* VCoSi (Pnma): DFT-PBEsol calculated electronic band gap 0.00 eV
* inverse perovskite Ca₃SnO: mBEEF calculated electronic band gap 0.28 eV
* Sr₃PbSn₂O₉ (strontium lead tin oxide) (P3̄m1, No. 164): M06-SX calculated electronic band gap 2.63 eV
* AgZn₂GaS₄ (silver zinc gallium sulfide) (Ama2, No. 40): DFT-HSE06 calculated electronic band gap 1.51 eV